Simulation summary

BaZnS2(101) surface in Pnma; r2SCAN; surface energy 0.48 J/m2
Ca2Ga2Se2S3(0001) surface in P-3m1; r2SCAN; surface energy 0.03 J/m2
MgBe2Te3(33-1) surface in Cc; r2SCAN; surface energy 0.38 J/m2
BaMg5Zn2(121) surface in Immm; r2SCAN; surface energy 0.72 J/m2